Task: estimate the r²SCAN+rVV10 result for MgSe₄Sm₂(100) surface in Fd3̄m.
Answer: surface energy σ 0.63 J/m²

Q: What does RPA, on RPBE's structures give for Ge₆Mn₆Ti(0001) surface in P6/mmm (sites: 1)?
A: The E_ads(N) from the RPA is 0.38 eV, the E_ads(O) from the RPA is -0.05 eV and the nitrogen adsorption energy minus oxygen adsorption energy within the random-phase approximation (RPA) is 0.43 eV.

Q: What does an optimally tuned hybrid with spin-orbit coupling give for Ba₂Li₂Se₃ in R3̄m?
A: The calculated band gap is 3.81 eV.

Task: estimate the r²SCAN+rVV10 result for the (100) surface plane of trizinc diantimonide (Zn₃Sb₂) in P4₂/nmc.
Answer: surface energy σ 0.57 J/m²

Q: What does r²SCAN give for the (310) surface of Bi2SiO5 in Cmc21 (remark: about 1.4 eV less on a face of like energy)?
A: The E_vac − E_CBM (semilocal DFT) is 3.47 eV and the ionization energy (IE) calculated with a semilocal XC functional is 6.78 eV.

Task: estimate the r²SCAN+U result for FeLaO₄Sr in I4mm.
Answer: volume 13.6 Å^3/atom

Q: What does r²SCAN+rVV10 give for As₂BaGa₂ in P2₁/c?
A: The static dielectric constant for point-charge screening is 19.4.

Q: What does r²SCAN give for Ir₂Mn(111) surface in Cmmm?
A: The surface energy σ is 2.62 J/m².

Task: estimate the r²SCAN result for Sr5CaO6 in C2/m.
Answer: volume 16.6 Å^3/atom

Task: estimate the r²SCAN result for Y6CoBi2 in P-62m (no spin).
Answer: ΔE_f -0.51 eV per atom

Q: What does r²SCAN give for Ga2Ge2O7 in C2/c?
A: The high-frequency dielectric constant ε_∞ (r2SCAN) is 3.27.

Q: What does HSE give for GeLa₂MgO₆ in P2₁/c?
A: The volume is 11.7 Å^3/atom.

Q: What does r²SCAN give for barium manganate(V) (Ba₃Mn₂O₈) in R3̄m?
A: The shear modulus G is 35 GPa and the E is 91 GPa.

Q: What does r²SCAN give for ZrNbAs in Pnma?
A: The calculated band gap is 0.00 eV.

Q: What does r²SCAN+rVV10 give for In₃S₆Sc in Pm?
A: The volume is 23.8 Å^3/atom.

Task: estimate the G0W0 from r²SCAN (with r²SCAN's spin-orbit coupling added) result for ordered ZnSe₀.₂S₀.₈ in I4̄.
Answer: calculated minimum direct band gap (G0W0+SOC) 3.39 eV and calculated G₀W₀+SOC gap difference E_g(direct) − E_g(fundamental) 0.00 eV